DFT results

When Cd3Hg2Zn3S8 (P3m1, no. 156) (-3% biaxial strain parallel to (0001)) is calculated with Stillinger-Weber (force field), the minimum optical phonon frequency ω_min at the Γ point (imaginary modes negative) is 24.99 cm⁻¹.

When Li2Nb2Se3S (P3m1, no. 156) (+3% uniaxial deformation along [11-20]) is calculated with PET-OMAD-S+D3(BJ) (machine-learned potential), the minimum optical phonon frequency ω_min at the Γ point (imaginary modes negative) is 54.79 cm⁻¹.